First-principles data

We ran r²SCAN shifted to the HSE06 gap on Ag2Mo3O9(SeO3) (space group P21/c) and found that its refractive index at 589 nm (perpendicular to the bc plane) is 2.27, its refractive index at 589 nm (along b) is 2.32 and its refractive index at 589 nm (along c) is 2.61.
We ran r²SCAN+U shifted to the HSE06 gap on 4H-BaMnO2 and found that its refractive index at 589 nm (along a) is 2.09, its refractive index at 589 nm (along b) is 2.17 and its refractive index at 589 nm (along c) is 2.15.
When RbCa2Br5 (space group Immm, No. 71) is calculated with r²SCAN+rVV10 shifted to the HSE06 gap, the refractive index at 589 nm (along a) is 1.82, the refractive index at 589 nm (along b) is 1.84 and the refractive index at 589 nm (along c) is 1.85.
When Ba2ZrTiS6 (space group R-3m) is calculated with r²SCAN shifted to the HSE06 gap, the refractive index at 589 nm (across c) is 3.08 and the refractive index at 589 nm (along c) is 3.43.